With HSE, we obtain for an N vacancy with added O near the SiO2/GaN(1-100) interface (0.5 Å into the GaN from interface 1) (remark: one site in one model; shallow levels aren't counted) a lowest-energy charge state with the Fermi level at the GaN valence band edge of 1 e and a stable charge state for the Fermi level at the GaN conduction band minimum of -1 e. Calculations on C on N's site near the interface of pseudomorphic Al0.25Ga0.75N on GaN(0001) (4.2 Å into the GaN from interface 1, the Ga face, (0001), of GaN against Al0.25Ga0.75N) with r²SCAN (remark: one site in one model; shallow levels aren't counted) yield a lowest-energy charge state with the Fermi level at the GaN valence band edge of 0.00 e and a stable charge state for the Fermi level at the GaN conduction band minimum of -1 e. With HSE, we obtain for oxygen vacancy near the interface of (0001)-oriented GaN with Al2SiO5 (3.3 Å into the amorphous Al2SiO5 from interface 2, the N face, (000-1), of GaN against Al2SiO5, at a site bonded to 1 Al + 1 Si) (remark: one site in one model; shallow levels aren't counted; a nearby site is lower; a lower state of another sort isn't counted; includes a wider rearrangement of the stack; a lower structure may be missing) a lowest-energy charge state with the Fermi level at the GaN valence band edge of 2 e and a stable charge state for the Fermi level at the GaN conduction band minimum of 0.00 e. Calculations on O on N's site with added H near the interface of Si3N4 on the polar faces of GaN (6.0 Å into the GaN from interface 2, the N face, (000-1), of GaN against Si3N4) with HISS (remark: one site in one model; shallow levels aren't counted) yield a lowest-energy charge state with the Fermi level at the GaN valence band edge of 2 e and a stable charge state for the Fermi level at the GaN conduction band minimum of 0.00 e.